Computed values

With scalar-relativistic LDA, we obtain for the Ba + Pt system (two neutral atoms in free space) (lowest electronic state found, head-on collision, by centre-of-mass energy) (remark: not checked against measurements) an apsis of the collision at 300 eV of 1.021 angstrom, an apsis of the collision at 1000 eV of 0.773 angstrom and an apsis of the collision at 3000 eV of 0.570 angstrom. With RPBE//rev-vdW-DF2, we obtain for Cl loss from MoOCl* to give MoO* and Cl* on the Si-terminated (10-11) facet of hexagonal-phase MoSi2 an activation energy from the adsorbed reactant of 0.86 eV. With RPBE//rev-vdW-DF2, we obtain for the reaction HCOOH* → HCO* + OH* on Ru(0001) precovered with 1.9 (Cp) per nm² (1.59 nm² cell) (remark: any barrier to entering the layer is left out; a reactant or product has no intact minimum) a transition-state energy relative to the gas-phase reactant of 0.49 eV. With binary-encounter-Bethe (BEB) theory on Hartree-Fock orbitals with an ωB97M-V threshold, we obtain for gaseous SiCl2(SMe) (name: dichloro(methanethiolato)silicon) (remark: not checked against measurements) an electron-impact TICS at 10 eV of 0.262 Å², an electron-impact TICS at 12 eV of 0.755 Å², an electron-impact TICS at 15 eV of 2.36 Å², an electron-impact TICS at 20 eV of 6.00 Å², an electron-impact TICS at 30 eV of 10.9 Å² and an electron-impact TICS at 50 eV of 14.7 Å². With RPBE + transition-state theory with a kT/h prefactor, we obtain for DB_Si (Ge2O back-bond configuration) near the Si0.75Ge0.25(001)/SiO2/HfO2 interface (Si0.75Ge0.25 at the in-plane lattice constant of Si) (0.4 Å into the Si0.75Ge0.25 from interface 4, the lower (001) face of Si0.75Ge0.25 against SiO2, total charge 0, reaction: Si-H → bare Si + H on a nearby anion) (remark: one path at one site in one model; no saddle lies above both ends; the same calculation in HSE06 missed its lab check) a base-10 logarithm of the zero-point-corrected forward rate in s⁻¹ at 125 °C of -15.7 and a base-10 logarithm of the zero-point-corrected forward rate in s⁻¹ at 400 °C of -3.8. With HSE06, we obtain for interstitial Cl in zinc-blende InP (F-43m) (in the lowest form on its migration path) (remark: the same calculation in r2SCAN missed its lab check) an Ω_rel for q = +1 with E_F at the valence-band maximum of 25.7 Å3 and a charge-state +1 relaxation volume, Fermi level pinned to the conduction band edge of 39.9 Å3. Calculations on a Ga atom (bonded to 4 O; 3.60 Å from the defect) at an O vacancy holding two H (charge +2; as one H on metal and a hydroxyl; the missing O was bonded to 3 In and 1 Ga; nearest metals In at 2.1 Å, Ga at 2.1 Å, In at 2.4 Å, In at 2.6 Å and In at 3.3 Å) in amorphous ternary oxide containing indium and gallium in a mole ratio of 2 to 1 with HSE06 on r2SCAN geometries (remark: such values missed their lab check; a learned potential made the glass) yield a NQCC C_Q for Ga-71 of 20.4 MHz. With r2SCAN-D4//ωB97X-D3(BJ), we obtain for the gas-phase silylation reaction MoO2Cl2 + Si2Cl6 → MoO2(SiCl3)Cl + SiCl4 (remark: not checked against measurements; a species has a lower, rearranged form) a ΔH of reaction at 298 K of 36.7 kJ mol⁻¹.